compound  symmetry  case  functional  theoretical E$_g$ [eV]
NaBaAgPbSe$_4$  I-4  -  r2SCAN meta-GGA  0.60
SrLaCu$_2$Sb$_2$  P-3m1  -  DFT-LDA  0.00
N$_2$SeS$_2$O$_2$  C2/c  -  DFT-LDA  1.16
PbB$_2$HfO$_6$  R-3  -  r²SCAN+rVV10  4.63
ordered Sc$_{0.75}$In$_{0.25}$N  Pm-3m  at 7.5 GPa  WC  0.34
Ti$_2$Pt$_2$GeSi  P-4m2  +2.4% biaxial strain in the (001) plane, other dimensions held  HSE06 hybrid DFT  1.54
Ta2ZrMoP4  Pmm2  on the lattice of Ta2NbMoP4  HSE06 hybrid DFT  0.00
NaKInGaF$_6$  F-43m  -  HSE06 hybrid DFT  5.10